First-principles data

At the r2SCAN+rVV10 level, Ge3AsTe4 (#44) shows a mean atomic volume of 26.1 Å^3/atom. According to r2SCAN+rVV10, Sr2Pt2Bi intermetallic (#15) has a density of states at the Fermi energy including spin-orbit interaction of 0.49 per eV per atom. At the hybrid DFT (HSE06) level, C16H15AgN4O3S (#2) shows a theoretical energy gap of 3.37 eV. At the DFT (r2SCAN) level, CaZnSn intermetallic (#186) shows a principal EFG component Vzz at the Ca site of 0.20 ×10²¹ V/m², a Ca quadrupolar asymmetry parameter ηQ of 0.00, a size of the Ca NMR quadrupolar coupling CQ of 0.193 MHz, a highest pure quadrupole resonance frequency of calcium of 0.041 MHz, a principal EFG component Vzz at the Zn site of 3.05 ×10²¹ V/m² and a Zn quadrupolar asymmetry parameter ηQ of 0.00. At the r2SCAN shifted to the HSE06 gap level, K5HF4 (R-3m) shows a threshold energy for direct absorption of 1 per micrometer of 5.82 eV, a theoretical onset energy in excess of the band gap Eg of 1.17 eV, a threshold energy for direct absorption of 10 per micrometer of 5.99 eV, a direct absorption coefficient at 589 nm of 0.00 per μm and a η_max of an ideal 0.5 μm thick solar cell (direct transitions only) of 0.0 %. At the DFT (r2SCAN) level, V2Ni3Pt4 intermetallic (#12) shows an avg. Bader charge (V) of 1.35 e, an avg. Bader charge (Ni) of 0.05 e and an avg. Bader charge (Pt) of -0.72 e. According to DFT (r2SCAN), CaPtAl11 intermetallic (#12) has a ⟨V_Bader⟩(Ca) of 14.0 Å^3, a ⟨V_Bader⟩(Pt) of 35.0 Å^3 and a ⟨V_Bader⟩(Al) of 15.8 Å^3. According to DFT (r2SCAN), SrCaGa (Pnma) has a mean atomic volume of 33.7 Å^3/atom. In the lab, FeF2 (amorphous) shows a saturation moment per atom of 1.3 μB (film, approximate; saturated at high field, below 21 K, magnetization). At the r2SCAN+U level, the iron fluoride FeF2 (#61) shows a net magnetization of 0.00 μ_B/atom. According to r2SCAN+U, CeCo2CmO6 (#4) has an energy above hull (E_hull) of 67 meV/atom, a calculated density of 8.53 g/cc and a total moment μ_tot of 6 μB per formula unit. At the DFT (r2SCAN) level, the lanthanum iron rhodium silicide La2FeRhSi2 (#115) shows an avg. Bader charge (La) of 1.25 e, an avg. Bader charge (Fe) of -0.06 e, an avg. Bader charge (Rh) of -1.16 e and an avg. Bader charge (Si) of -0.64 e. At the DFT (r2SCAN) level, Hf2PdAl8 intermetallic (#123) shows a width of the hyperbolic frequency range of 0.00 eV and a mean imaginary dielectric constant ε₂ due to interband transitions at wavelengths of 800 to 2500 nm of 42.